Simulation summary

According to DFT (r2SCAN), oxide argyrodite Li6O(PO4)Br has an E_above_hull of 0.0 meV per atom, a cohesive energy of the solid of 4.50 eV atom⁻¹ and a crystal density of 2.73 g/cm^3.

Experimentally, BiAsO4 (P21/c) has a density of 7.14 g/cm³ (monoclinic, 298 K). Experimentally, BiAsO4 (phase not stated) has a formation enthalpy of -795.21 kJ/mol, or -1.3736 eV/atom (298.15 K). According to DFT (r2SCAN), BiAsO4 in P2_1/c has an E_above_hull of 0.0 meV per atom, a cohesive energy of the solid of 4.18 eV atom⁻¹, a crystal density of 7.14 g/cm^3 and a formation energy with SOC of -1.335 eV atom⁻¹.